{"formula": "(100) tetragonal TaRuCo2 surface", "sg": "I4/mmm, No. 139", "case": "5.5 Å thick film", "xc": "HISS", "remark": "doubtful: it includes the strain energy of another functional's geometry", "γ_surf [J m-2]": 3.54}
{"formula": "(110) tetragonal TiNbC2 surface", "sg": "P4/mmm, No. 123", "case": "4.4 Å thick film", "xc": "PET-MAD-S 1.6 (machine-learned potential)", "γ_surf [J m-2]": 1.95}